We ran LDA on the (11-20) facet of NbV2C2 [R-3m] (film thickness 9.0 Å) and found that its DOS within ~0.2 eV of E_F is 0.712 states/eV per atom.
We ran HSE06 on the (1 0 0) facet of BaPtNiAl5 [Imm2] (film thickness 4.1 Å) and found that its DOS within ~0.2 eV of E_F is 0.411 states/eV per atom.
We ran BEEF-vdW on neutral carbon at an interstitial site (C_i) in Ag2Cu3Al2 [R3m] (28-atom simulation cell) and found that its DOS within ~0.4 eV of E_F is 0.303 states/eV per atom.
When HfPt2Au [P4/mmm] is calculated with MACE-MPA-0 (machine-learned potential), the ΔE_f is -0.84 eV/atom.
When aluminum incorporated on the gallium sublattice (Al_Ga) in β-gallium(II) sulfide (1 in every 16 substituted) is calculated with evGW0@r²SCAN, the calculated largest eigenvalue gap in the neighborhood of the Fermi level is 2.693 eV and the calculated E_gap (HOMO-LUMO) is 2.693 eV. In the lab, undoped GaS (P63/mmc) shows a band gap of 2.5 eV.
When Zr2SiGeO8 [I-4m2] is calculated with rigid-ion Morse (force field), the average volume per atom is 11.4 Å^3/atom.
We ran r2SCAN on the (1 1 0) facet of Fe6CoPt2Ni [P4mm] (film thickness 7.7 Å) and found that its avg. NN distance r_NN is 2.468 angstrom, its slab thickness between the outermost nuclei is 6.234 angstrom and its shortest nearest-neighbor distance is 2.326 angstrom.
When TiTaNbMo6 [P312] is calculated with TM, the ΔE_f is -0.10 eV/atom.